Computed values

a-InGaZnO4 cooled at a rate of 270 × 10¹² K/s, O atom (bonded to 2 In and 2 Zn; 3.56 Å from the defect) at interstitial H (charge +1; as a hydroxyl; nearest metals Zn at 2.4 Å, Zn at 2.5 Å, Zn at 2.6 Å, Ga at 2.6 Å and In at 2.6 Å); r2SCAN (remark: such values missed their lab check; a learned potential made the glass); quadrupole coupling C_Q of ¹⁷O 1.93 MHz; field-gradient asymmetry η 0.57